formula, space group, method, nearest neighbours (Rh–Bi) [Å], nearest neighbours (Pt–Bi) [Å]
Bi₂PtRh, #6, r²SCAN, 2.79, 2.83